DFT results

Formula  Symmetry  System  Theory  EA [eV]
As3GaIn2 (11-20)  P3m1  8.6-Å-thick slab  PBE  4.07
ordered Mg0.5Cd0.5S (11-20)  P3m1  4.1-Å-thick slab  r2SCAN  3.31